[HSE06] Nb8W [I4/mmm], (110) surface, 6.9 Å film: computed band gap = 0.00 eV